Calculated properties

KAuC2N2 [R-3m] / r²SCAN (remark: doubtful: it relaxed to a cell whose proportions differ from the given one's by over 8%) / formation enthalpy: -0.18 eV/atom
Au6 Cu1 Pd1 [I4/mmm, tetragonal] / r²SCAN (remark: doubtful: it includes the strain energy of another functional's geometry) / formation enthalpy: -0.03 eV/atom
S4 Sc4 Se1 [C2/m, monoclinic] / PET-MAD-S 1.6 (machine-learned potential) / formation enthalpy: -2.15 eV/atom
Ag2 Se6 Ti1 V2 [P3̄1m, trigonal] / r²SCAN (remark: doubtful: it includes the strain energy of another functional's geometry) / formation enthalpy: -0.78 eV/atom
Cl6 Mg1 Ti1 [R3̄, rhombohedral] / r²SCAN / formation enthalpy: -1.87 eV/atom
Al3 Ga2 Lu3 Ni1 [P6̄2m, hexagonal] / PET-OMat-S (machine-learned potential) / formation enthalpy: -0.66 eV/atom
Ba2 Ir1 Pt1 Sb2 [P6̄m2, hexagonal] / WC / formation enthalpy: -0.71 eV/atom
Cl1 F3 Pd1 Rb2 [Amm2, orthorhombic] / LDA (remark: doubtful: it includes the strain energy of another functional's geometry) / formation enthalpy: -2.11 eV/atom
Hf3Rh2AuAl3 [P-62m] / SevenNet-0 (machine-learned potential) (remark: doubtful: it relaxed to a cell whose proportions differ from the given one's by over 8%) / formation enthalpy: -0.81 eV/atom
Bi2 Te3 [I4₁md, tetragonal] / PBEsol / formation enthalpy: 0.04 eV/atom; vs experimental value: Bi2 Te3 (R-3m): formation enthalpy -78.24 kJ/mol (298 K)
Ti2VSn [P42/mmc] / r2SCAN+rVV10 / formation enthalpy: -0.31 eV/atom
Fe1 Ni3 Pt1 [Cmcm, orthorhombic] / r²SCAN (remark: doubtful: it includes the strain energy of another functional's geometry) / formation enthalpy: -0.15 eV/atom
Al1 O8 Ta2 V1 [I4̄, tetragonal] / PBEsol / formation enthalpy: -2.78 eV/atom
B1 Ga4 P5 [I4̄m2, tetragonal] / MACE-MPA-0 (machine-learned potential) / formation enthalpy: -0.28 eV/atom
Co6 Pt1 Rh1 [P6̄m2, hexagonal] / PBEsol / formation enthalpy: -0.02 eV/atom
Sb2 W1 Zr6 [P6̄2m, hexagonal] / PET-OMat-S (machine-learned potential) / formation enthalpy: -0.40 eV/atom